Simulation summary

BeAg2SiTe3Se [P1] | GGA-PBEsol | ΔE<sub>f</sub> -0.17 eV per atom
SnGeSe4 [C2/c] | MACE-MPA-0+D3(BJ) (machine-learned potential) | min. optical phonon freq. at Γ (imag. as negative) 53.46 cm-1
HfZrTa<sub>2</sub>Si<sub>2</sub>(100) surface [I4mm], 3.8 Å film | r²SCAN | surface energy σ 2.54 J/m^2
LaPt(110) surface [Fm-3m], 12.6 Å film | rev-vdW-DF2 | DOS near E<sub>F</sub> (about ±0.2 eV) 0.568 states/eV per atom
MgCd4Se5 [Cm], (010) surface, 8.6 Å film | r²SCAN+D4 | electron affinity 4.05 eV
Pb<sub>2</sub>AuI<sub>7</sub> [P-1], neutral point defect I<sub>i</sub>, 30-atom cell, from the pure elements | r²SCAN | formation energy E<sub>f</sub> 0.73 eV
PtPd<sub>3</sub>In<sub>4</sub> [R-3m], neutral point defect V<sub>Pd</sub> (8-fold site), 32-atom cell | GGA-PBEsol | DOS near E<sub>F</sub> (about ±0.4 eV) 0.384 states/eV per atom
VTlF<sub>2</sub>(11-20) surface [R-3m], 6.5 Å film | r²SCAN+D3(BJ)-ATM (remark: doubtful: it includes the strain energy of another functional's geometry) | surface energy σ 0.75 J/m^2
chalcopyrite ZnSiAs<sub>2</sub> [I-42d], point defect Sb<sub>Zn</sub>, 1 in 16 | PET-MAD-S 1.6 (machine-learned potential) | energy of substitution 3.07 eV
Ca<sub>3</sub>Cu<sub>7</sub>Zn<sub>2</sub> [R-3m] | HSE | cell volume per atom 17.2 Å³ per atom
Mn<sub>2</sub>Fe<sub>2</sub>Co [Fmmm] | r²SCAN (remark: doubtful: it relaxed to a cell whose proportions differ from the given one's by over 8%) | DOS near E<sub>F</sub> (about ±0.2 eV) 0.741 states/eV per atom | spin polarization around the Fermi energy -60.18 % | G<sub>VRH</sub> 52.99 GPa | Young's modulus E in the Hill approximation 141.1 GPa | maximum local spin moment 3.563 Bohr magnetons | ν<sub>H</sub> 0.332
Au<sub>2</sub>Ag<sub>3</sub> [C2/m] | EAM (force field) | incompressibility 129 GPa
Zr4RhGe [I422] | GGA-PBEsol | min. optical phonon freq. at Γ (imag. as negative) 74.05 cm-1
HfGe, slab cut parallel to the (001) plane, about 10 Å thick, with Si for the outermost Ge | r²SCAN | DOS near E<sub>F</sub> (about ±0.2 eV) 0.271 states/eV per atom
BaAs [P-62m] | r²SCAN | crystal density 4.849 g/cc | mean nearest-neighbour distance 2.931 Å | lattice parameter a 8.751 Å | length of lattice vector c 6.576 Å | mean bond length at the Ba site for 6-fold coordination 3.376 Å
SrAuP, slab cut parallel to the (100) plane, about 8 Å thick (on the ordered crystal's own axes) | r²SCAN | DOS near E<sub>F</sub> (about ±0.2 eV) 0.374 states/eV per atom